Calculated properties

compound, symmetry, functional, calculated band-gap energy [eV]
GaCdCs3S4, #19, HSE06, 3.53
ScNb2B6, P6/mmm, r2SCAN, 0.00
Sn2BeMgP4, #82, DD-r²SCANH with spin-orbit coupling, 1.95
Bi3Li3Te2O12, #230, HSE06, 4.46
Sn2HfBa3S9, #194, r2SCAN, 0.62
Ta4CoMg6LiO18, #143, HSE06, 4.13
BaMg2Bi2, P-3m1, HSE06, 1.06
Mo3V2O14, #5, HSE06, 3.79
PtS2O8, #147, HSE06, 3.40
Ga2MgO4, #74, GW (G0W0 from r²SCAN), 5.46
W4SnTi4Pb3O24, #1, HSE06, 2.81
Au3PdNa4, #229, r2SCAN, 0.00